{"compound": "Ag2MgSnS4", "space_group": "P-42m", "method": "r²SCAN + SOC", "remark": "The undoped crystal's own electrons and holes change the coefficient by 10 μV/K or more up to 10¹⁹ per cm³ at 900 K, and the second set's often at heavier doping and lower temperature too. Those values hang on the gap, and on giving electrons and holes the same relaxation time. r2SCAN usually makes a gap too narrow. HSE06 gives these bands a gap of 1.58 eV", "undoped conductivity over relaxation time (600 K) [×10¹⁸ per Ω m s]": 0.00081, "undoped conductivity over relaxation time (900 K) [×10¹⁸ per Ω m s]": 0.033}